crystal  system  functional  remark  result
isolated slab with 3 metal-atom layers built from bulk non-polar Pbcn ZrO2 in the (101) orientation  clean slab, indexed to a 5.0 × 5.6 × 5.2 Å bulk cell  one-shot HSE06 on r2SCAN+rVV10 orbitals and geometries  not checked against measurements; the Pbcn crystal isn't quite a minimum; the film left that phase as it relaxed, and what it became depends on the search; the k-mesh can miss a band edge  ionisation potential referenced to the higher of the two faces' vacuum levels 7.76 eV; ionization energy (IE) on the side with the lower vacuum energy 7.70 eV; electron affinity of the surface with the higher vacuum level 2.24 eV; electron affinity of the surface with the lower vacuum level 2.18 eV; calculated bandgap energy (counting any surface states) 5.52 eV
a free-standing (001) film of 8 cation layers cut from monoclinic (P21/c) Hf0.5Zr0.5O2  Hf and Zr in alternate planes, in-plane lattice relaxed, with areas as cut, bare  r2SCAN+rVV10  not checked against measurements; the k-mesh can miss a band edge  ionisation potential referenced to the higher of the two faces' vacuum levels 7.67 eV; ionization energy (IE) on the side with the lower vacuum energy 7.49 eV; electron affinity of the surface with the higher vacuum level 3.61 eV; electron affinity of the surface with the lower vacuum level 3.43 eV; calculated bandgap energy (counting any surface states) 4.06 eV
vacuum-separated HfO2 (010) slab containing 5 cation planes and constructed from the non-centrosymmetric orthorhombic structure (space group Pca2_1)  polar axis along c, clean surfaces  one-shot HSE06 on r2SCAN+rVV10 orbitals and geometries  this method missed its lab check; it may have no barrier to the lower form; only metastable; the k-mesh can miss a band edge  ionisation energy from the bulk band edge (face with the higher vacuum level) 8.59 eV; IP (bulk VBM, lower-vacuum-level side) 8.53 eV